First-principles data

| Formula | Space group | Method | Result |
|---|---|---|---|
| BaAu₄Ge₁₂ | Im3̄ | DFT (r2SCAN) | L* 83; colour parameter a* 0.00; b* value 1; CIELAB chroma C* 1 |
| TlV₄O₁₀ | P1̄ | hybrid DFT (HSE06) | magnitude of the largest V magnetic moment within atomic spheres 0.63 Bohr magnetons |
| K2CO3 | P63/mmc | DFT (r2SCAN) | C-site Vzz 3.14 ×10²¹ V/m²; asymmetry parameter of the electric field gradient at C 0.00; O-site Vzz -12.0 ×10²¹ V/m²; asymmetry parameter of the electric field gradient at O 0.97; abs(CQ) for O 7.43 MHz; highest pure quadrupole resonance frequency of oxygen 1.98 MHz |
| Mg₃WPd₁₂ | P4/mmm | DFT (r2SCAN) | W-site Vzz -1.10 ×10²¹ V/m²; asymmetry parameter of the electric field gradient at W 0.00 |